{"formula": "monoclinic zirconium oxide", "case": "vacancy-mediated chlorine diffusion on the oxygen sublattice, path: the lowest for long-range travel within one plane, charge +3", "xc": "r²SCAN", "remark": "a rival form or path lies close; it may have changed its form; not checked against measurements", "migration energy at -2% biaxial strain in the (001) plane [eV]": 2.052}
{"formula": "gallium mononitride", "case": "diffusion of interstitial aluminum, path: the lowest for long-range travel within one plane, charge +3", "xc": "r²SCAN", "remark": "it may have changed its form; not checked against measurements", "migration energy at -2% biaxial strain in the (001) plane [eV]": 1.276, "migration energy at +2% biaxial strain in the (001) plane [eV]": 1.098}